DFT results

Q: What does HISS + one-dimensional multiphonon theory with HSE06 coupling give for a nearest-neighbor Ga_Al–H_i pair in alpha-alumina (μ_tot(q = -2) = 1 μB, μ_tot(q = -3) = 0 μB, q = -2 in a metastable atomic configuration) (remark: it has rearranged away from the named sites; the pair isn't bound at some charges; such values missed their lab check badly, and real capture can be far faster)?
A: The direct multiphonon capture cross-section at 300 K (electron capture at charge -2) is 7e-18 cm².

Q: What does RPBE on rescaled rev-vdW-DF2 geometries give for outward diffusion of oxygen at the Mo/Si-terminated tetragonal MoSi2(110) surface (weakest-bound O_ads of 5 per cell (9.3 atoms nm⁻²), starting 2.15–4.3 Å below the surface and ending in the first 2.15 Å below it, both at minimum-energy sites, coadsorbates staying on the surface) (remark: not checked against measurements; the saddle leads to a state with a displaced host atom; not the effective barrier, as the route passes a lower minimum that would trap the atom)?
A: The energy of the saddle point relative to the starting site (without zero-point energy) is 0.32 eV.

Task: estimate the rev-vdW-DF2 result for a substitutional hydrogen impurity on a host site 2.2 Å below the stepped (211) face of rhodium (H at the side of the vacancy, vacancy formation included).
Answer: height of H above the clean surface's top atoms -0.28 Å, displacement of H from the lattice site 2.35 Å, distance from H to the nearest Rh 1.93 Å, Bader charge of H -0.12 e and largest displacement of a host atom 0.12 Å

Task: estimate the DFT (r2SCAN) result for the F-decorated V_N near the interface between Al2O3 and Al0.25Ga0.75N(0001) (distance from interface 1 4.0 Å, within Al0.25Ga0.75N, (0001) Ga-face in contact with Al2O3) (remark: one site in one model; not checked against measurements).
Answer: binding energy (positive if bound) relative to a free F atom (charge +2 before and after) 7.12 eV, binding energy (positive if bound) relative to a free F atom (charge +1 before and after) 5.03 eV, binding energy (positive if bound) relative to a free F atom (charge 0 before and after) 6.03 eV, binding energy (positive if bound) relative to a free F atom (Fermi level at the VBM of Al0.25Ga0.75N) 7.11 eV, binding energy (positive if bound) relative to a free F atom (Fermi level at mid-gap of Al0.25Ga0.75N) 5.74 eV and binding energy (positive if bound) relative to a free F atom (Fermi level at the CBM of Al0.25Ga0.75N) 6.03 eV